an unsupported (111) nanosheet comprising 2 cationic layers of orthorhombic Pbcn-HfO2 (indexed on a 4.9 × 5.7 × 5.2 Å cell, bare) was studied in r²SCAN+rVV10 (remark: not checked against measurements; the k-mesh can miss a band edge), where its electron affinity (from the bulk band edge, mean of both faces) equals 2.08 eV.